formula & space group & case & method & remark & result \\
\hline
TiNiSi-type NbOsSi(101) surface & - & - & r²SCAN & - & work function 4.36 eV \\
triclinic Ag2HgGeSe2S2 & P1, no. 1 & - & r2SCAN+rVV10 & - & shear modulus 14 GPa; Young's modulus 39 GPa \\
SrSi2O5 & P-1 & - & a learned potential, on slabs that it relaxed and DFT didn't & - & mean surface energy of the equilibrium shape, from slabs that a learned potential relaxed and DFT didn't 0.98 J/m²; share of the equilibrium shape on its main form of face, from slabs that a learned potential relaxed and DFT didn't 21 %; flatness of the equilibrium shape, from slabs that a learned potential relaxed and DFT didn't 1.19; elongation of the equilibrium shape, from slabs that a learned potential relaxed and DFT didn't 1.1; sphericity of the equilibrium shape, from slabs that a learned potential relaxed and DFT didn't 0.898 \\
orthorhombic ZrIrCu & Imma, no. 74 & - & r²SCAN & - & formation energy -0.56 eV per atom \\
Au3(BN4O12)(NO2)4(NO3)12 & P-1 & - & HSE06+D3 & - & volume 12.9 Å³ per atom \\
monoclinic Cr3Nb5Se20(10-2) surface & Pm, no. 6 & - & r2SCAN+rVV10 & - & surface energy 0.29 J/m² \\
monoclinic Zn3Al2Se6 & C2, no. 5 & - & r2SCAN+rVV10 & - & bulk modulus 54 GPa \\
brookite TiO2 & - & - & r²SCAN & - & net magnetic moment 0.00 μB per atom \\
monoclinic LiSbBr4 & P2/m, no. 10 & - & r2SCAN+rVV10 & - & volume 28.9 Å³ per atom \\
tetragonal Nb4Fe4Si7(211) surface & I4/mmm, no. 139 & - & r²SCAN & - & surface energy 2.28 J/m² \\
tetragonal MgAuZn2(112) surface & I4/mmm, no. 139 & - & RPBE & relaxed again to a volume 8% larger than its try's & adsorption energy of C by RPBE 4.08 eV \\
Ag2ZnGeSe4 & I-4 & - & r2SCAN+rVV10 & - & density 5.70 g/cm³; energy above competing phases 6 meV/atom; cohesive energy 3.24 eV/atom \\
sulvanite-type Cu3NbTe4(100) surface & - & alternate slab termination & r2SCAN+rVV10 & may be polar & surface energy 0.68 J/m² \\
triclinic VS2I2(1-10) surface & P-1, no. 2 & - & r2SCAN+D4 & - & surface energy 0.17 J/m² \\
perovskite KZnF3 & - & - & r2SCAN+rVV10 & - & net magnetic moment 0.00 μB per atom \\
TiNb3C4 & Cmmm & - & DFT-LDA & - & bulk modulus 322 GPa \\